electron-induced loss of a singly charged fluorine cation from gas-phase SiH₂FI leaving neutral SiH₂I and 2 free electrons | PBE0-D3(BJ)//ωB97X-D3(BJ) (remark: not checked against measurements) | thermodynamic energy threshold E_thr at 0 K: 23.58 eV
gas-phase dissociative ionization e⁻ + InH(NMe3) → InH + NMe3⁺ + 2 e⁻ | r2SCAN-D4//ωB97X-D3(BJ) (remark: not checked against measurements) | thermodynamic energy threshold E_thr at 0 K: 8.04 eV
electron-impact cracking of TaOCl₂ gas to TaCl₂⁺ + O + 2e⁻ | CCSD(T)//ωB97X-D3(BJ) (remark: not checked against measurements) | thermodynamic energy threshold E_thr at 0 K: 15.96 eV
gas-phase dissociative ionization e⁻ + ScEtCl2 → ScCl2⁺ + C2H5 + 2 e⁻ | ωB97M-V//ωB97X-D3(BJ) (remark: not checked against measurements) | thermodynamic energy threshold E_thr at 0 K: 10.02 eV
gas-phase dissociative ionization e⁻ + SiH(NHtBu)2 → Si(NHtBu)2 + H⁺ + 2 e⁻ | B2GP-PLYP-D3(BJ)//ωB97X-D3(BJ) (remark: not checked against measurements) | thermodynamic energy threshold E_thr at 0 K: 15.26 eV
gas-phase HfF₄⁺ production via e⁻ + HfF₄(NH₃) → HfF₄⁺ + NH₃ + 2e⁻ | B2GP-PLYP-D3(BJ)//ωB97X-D3(BJ) (remark: not checked against measurements) | thermodynamic energy threshold E_thr at 0 K: 15.31 eV
the gas-phase dissociative electron attachment e⁻ + Zr(CH2SiMe3)Cl3 → ZrCl3 + CH2SiMe3⁻ | ωB97M-V//ωB97X-D3(BJ) (remark: not checked against measurements) | thermodynamic energy threshold E_thr at 0 K: 2.30 eV
gas-phase electron-impact dissociative ionization Ir(CO)(PH₃) + e⁻ → PH₃⁺ + Ir(CO) + 2e⁻ | ωB97M-V//ωB97X-D3(BJ) (remark: not checked against measurements) | thermodynamic energy threshold E_thr at 0 K: 11.62 eV
gas-phase dissociative electron attachment e⁻ + GeHMeCl2 → GeMeCl2⁻ + H | PBE0-D3(BJ)//ωB97X-D3(BJ) (remark: not checked against measurements) | thermodynamic energy threshold E_thr at 0 K: 0.50 eV
gas-phase electron-impact dissociative ionization BCl₂(PH₃) + e⁻ → PH₃⁺ + BCl₂ + 2e⁻ | ωB97M-V//ωB97X-D3(BJ) (remark: not checked against measurements) | thermodynamic energy threshold E_thr at 0 K: 10.68 eV
gas-phase ion-pair formation e⁻ + InMe2(NCO) → InMe(NCO)⁺ + CH3⁻ + e⁻ | CCSD(T)//ωB97X-D3(BJ) (remark: not checked against measurements) | thermodynamic energy threshold E_thr at 0 K: 9.63 eV
the gas-phase dissociative ionization e⁻ + InCl3(CO) → InCl2(CO) + Cl⁺ + 2 e⁻ | CCSD(T)//ωB97X-D3(BJ) (remark: not checked against measurements) | thermodynamic energy threshold E_thr at 0 K: 16.75 eV
gas-phase MnH(CO)⁺ production via e⁻ + MnH(CO)₂ → MnH(CO)⁺ + CO + 2e⁻ | PBE0-D3(BJ)//ωB97X-D3(BJ) (remark: not checked against measurements; a ground state's spin is unsure) | thermodynamic energy threshold E_thr at 0 K: 7.64 eV
the gas-phase dissociative ionization e⁻ + CCl2I → CCl2⁺ + I + 2 e⁻ | r2SCAN-D4//ωB97X-D3(BJ) (remark: not checked against measurements) | thermodynamic energy threshold E_thr at 0 K: 10.72 eV
gas-phase dissociative ionization e⁻ + Mo(NtBu)2F2 → Mo(NtBu)F2⁺ + NtBu + 2 e⁻ | r2SCAN-D4//ωB97X-D3(BJ) (remark: not checked against measurements; the double hybrid and the other functionals disagree) | thermodynamic energy threshold E_thr at 0 K: 12.25 eV
the gas-phase ion-pair formation e⁻ + TiCl3(OPh) → TiCl3⁻ + OPh⁺ + e⁻ | PBE0-D3(BJ)//ωB97X-D3(BJ) (remark: not checked against measurements) | thermodynamic energy threshold E_thr at 0 K: 9.84 eV
gas-phase dissociative electron attachment e⁻ + SnCl2(NMe3) → SnCl(NMe3)⁻ (as loosely held pieces) + Cl | ωB97M-V//ωB97X-D3(BJ) (remark: not checked against measurements) | thermodynamic energy threshold E_thr at 0 K: 3.57 eV
gas-phase dissociative ionization e⁻ + MgCp(NCO) → Mg(NCO)⁺ + Cp + 2 e⁻ | ωB97M-V//ωB97X-D3(BJ) (remark: not checked against measurements) | thermodynamic energy threshold E_thr at 0 K: 11.33 eV
gas-phase ion-pair formation e⁻ + BF3(SMe2) → BF2(SMe2)⁺ + F⁻ + e⁻ | PBE0-D3(BJ)//ωB97X-D3(BJ) (remark: not checked against measurements) | thermodynamic energy threshold E_thr at 0 K: 9.06 eV
gas-phase dissociative ionization e⁻ + W(tBu)F5 → W(tBu)F4 + F⁺ + 2 e⁻ | B2GP-PLYP-D3(BJ)//ωB97X-D3(BJ) (remark: not checked against measurements) | thermodynamic energy threshold E_thr at 0 K: 21.61 eV
the gas-phase dissociative electron attachment e⁻ + CHFI → CHI⁻ + F | r2SCAN-D4//ωB97X-D3(BJ) (remark: not checked against measurements) | thermodynamic energy threshold E_thr at 0 K: 3.18 eV
gas-phase dissociative ionization e⁻ + InMe2 → InMe + CH3⁺ + 2 e⁻ | CCSD(T)//ωB97X-D3(BJ) (remark: not checked against measurements) | thermodynamic energy threshold E_thr at 0 K: 10.83 eV
gas-phase dipolar dissociation e⁻ + [NbF₅]2 → NbF₅⁺ + NbF₅⁻ + e⁻ | PBE0-D3(BJ)//ωB97X-D3(BJ) (remark: not checked against measurements) | thermodynamic energy threshold E_thr at 0 K: 12.13 eV
gas-phase dissociative electron attachment e⁻ + AlH(OtBu) → AlH⁻ + OtBu | B2GP-PLYP-D3(BJ)//ωB97X-D3(BJ) (remark: not checked against measurements) | thermodynamic energy threshold E_thr at 0 K: 3.49 eV